Calculated properties

monoclinic HfO2 (P21/c, #14), substitutional silver on the hafnium site, charge +2, spin 1/2, about C1 symmetry, nucleus: Ag with 6 O at 1.95 to 2.10 Å, part of the defect, 2.84 Å from the atom with the most spin by HSE06 -> net spin on the atom (in its Voronoi cell) -0.002 electrons, net p spin on the atom (in its PAW sphere) -0.001 electrons, net d spin on the atom (in its PAW sphere) 0.002 electrons